scheelite-type SrMoO4 (I41/a) by r2SCAN+U → four-phonon contribution to the total scattering rate of heat-carrying phonons at 300 K (BTE, r2SCAN+U) 7.4 %
filled beta-Mn-type Mo3Pd2N, (2 1 0)-oriented surface by DFT-r2SCAN → surface energy per unit area 2.5 J m⁻²
ZrGeO4 (I41/amd) by DFT-r2SCAN → ε_elec from r2SCAN 4.18
C14 TiZn2 (P63/mmc) by DFT-r2SCAN → volumetric mass density 6.69 g/cm³, formation energy ΔEcp relative to the most competing phases -54 meV atom⁻¹, cohesive energy of the solid 2.82 eV atom⁻¹, density of states at the Fermi level 0.47 per eV per atom
Mg2Ni3O8 (R-3m) by r2SCAN+U → shear modulus G 77 GPa, modulus of elasticity 189 GPa
RbLaS4 (P4/nbm), temperature: 900, bands: hse06, carriers: holes, doping: 19 by AMSET without the carriers' screening of phonons (r2SCAN's bands fitted to HSE06's, with spin-orbit coupling) → hole mobility at 900 K (AMSET) 5 cm²/(V s), hole drift mobility along the second-best axis at T = 900 K from AMSET 8 cm²/(V s), relative contribution of polar optical phonons to hole scattering in the pure crystal at 900 K 97 %, polar optical phonon scattering rate of holes in the pure crystal at 900 K 484.9 per ps, hole mobility at p = 10¹⁹ cm⁻³ and 900 K (AMSET) 5 cm²/(V s), AMSET electrical conductivity at 900 K for a hole concentration of 10¹⁹ cm⁻³ 8 S/cm
MgSb2Te4 (R-3m) by G₀W₀@r2SCAN → G₀W₀ onset energy for fast impact ionization by hot electrons 3.85 eV, calculated G0W0 band gap used for the impact ionization rates 0.85 eV, hole energy at the onset of rapid impact ionization from G₀W₀ 3.3 eV, electron lifetime τ(Ec + 15 eV) from G_0W_0 0.43 fs
Zr3NiC (Cmcm) by DFT-r2SCAN → volumetric mass density 6.83 g/cm³, formation energy ΔEcp relative to the most competing phases 24 meV atom⁻¹, cohesive energy of the solid 6.47 eV atom⁻¹, density of states at the Fermi level 0.61 per eV per atom
Hf2Ga (I4/mcm) by DFT-r2SCAN → second-largest principal plasma energy ħω_p as a fraction of the largest 0.65, solar-weighted absorptance of a planar surface 46 %, T_vis (daylight, 10 nm thick film) 35 %, −ε1/ε2 at 633 nm 0.00, reflectivity R(λ = 633 nm) 44 %, polarization-dependent reflectance difference (633 nm) 0 points
Ta2Si (I4/mcm) by DFT-r2SCAN → net magnetization 0.0 Bohr magnetons per atom
Na3Ba2Cu2 (R-3m) by rev-vdW-DF2 → net magnetization 0.0 Bohr magnetons per atom
HfV2O6 (C2/m) by Boltzmann equation in r2SCAN+U (remark: without scattering by spins) → lattice thermal conductivity anisotropy κ_max/κ_min at 300 K (r2SCAN+U, BTE) 1.91, lattice thermal conductivity along the least conductive direction at 300 K (BTE, r2SCAN+U) 4.64 W/m·K, orientation-averaged phonon thermal conductivity at T = 300 K from r²SCAN+U Boltzmann transport calculations 6.98 W/m·K, average κ_lat (r2SCAN+U, 300 K, grain size 50 nm) 4.0 W/m·K
NdGaSb2 (I-42d) by r2SCAN+rVV10 → Λ50 at 300 K (phonon BTE, r2SCAN) 21.9 nm, four-phonon scattering fraction for heat-carrying modes at 300 K from the Boltzmann transport equation with r2SCAN 9.0 %, isotope effect P = κ_pure/κ_nat − 1 on the lattice thermal conductivity at 300 K in vdW-corrected r2SCAN 1.16 %
ZnAlSbTe (R3m) by r2SCAN+rVV10 → lattice thermal conductivity along the a axis at 300 K from the Boltzmann transport equation with r2SCAN 16.90 W/m·K, lattice thermal conductivity along the b axis at 300 K (BTE, r2SCAN) 16.90 W/m·K, phonon thermal conductivity along the c axis at 300 K from r2SCAN Boltzmann transport calculations 15.23 W/m·K, Λ50 at 300 K (phonon BTE, r2SCAN) 98.4 nm, isotopically pure average lattice thermal conductivity at 300 K (r2SCAN, BTE) 16.92 W/m·K, four-phonon scattering fraction for heat-carrying modes at 300 K from the Boltzmann transport equation with r2SCAN 16.3 %
Mg3CdTe4 (P-4m2) by r2SCAN+rVV10 → lattice thermal conductivity along the most conductive direction at 300 K (BTE, r2SCAN) 6.60 W/m·K
DyO(NO3) (Pcca) by r2SCANh (remark: without LO-TO splitting) → highest phonon wavenumber at q = 0 (without LO–TO splitting) 1711 cm⁻¹
β-Ta2H (C222) by r2SCAN, for the best-conducting or the mean polarisation (remark: above a zero of ε1 at 1.45 eV that is too damped to count) → energy ħω_pl of the lowest plasma resonance (highest-conductivity or mean polarisation) 22.05 eV
rhombohedral BiFeO3 (R3c) by r2SCAN+U → shear modulus G 45.1 GPa, modulus of elasticity 119 GPa
Li4CuGa3 (P-4m2) by isotropic Eliashberg theory in r2SCAN → superconducting critical temperature Tc from the isotropic Eliashberg equations 0.0 K
AgZn2InS4 (I-4) by HSE06 with spin-orbit coupling where it matters, averaged at 300 K, over all directions → HSE06 mean hole effective mass mh* 0.88 m_0
Ca4Ni2RuC5 (C2) by DFT-PBEsol → ρ(300 K) for 8 nm × 8 nm wire 48.3 micro-ohm cm
FeZrF6 (R-3), (01-12)-oriented surface by DFT-r2SCAN → surface energy per unit area 0.3 J m⁻²
CuZn2AlS4 (I-42m) by r2SCAN+rVV10 with independent particles and HSE06's gap, at 589 nm → Δn at 589 nm (for hν < direct Eg) 0.007, index of refraction at λ = 589 nm (if hν is below the direct bandgap) 2.42
MnAl2Si (P42nm) by DFT-r2SCAN → B0 119 GPa